First-principles data

| Compound | Symmetry | System | Functional | Remark | Effective mass of electrons [m0] |
|---|---|---|---|---|---|
| Rb3K2LiSb2 | R-3m | - | WC | - | 0.12 |
| KCoO2 | P63/mmc | - | mBEEF | - | 1.56 |
| B6NP5 | Pmm2 | - | DFT-LDA | - | 0.41 |
| kyanite (Al2SiO5) | - | (001) plane strained biaxially by +2% | r²SCAN | doubtful: a label or description may not fit the structure that was computed | 0.41 |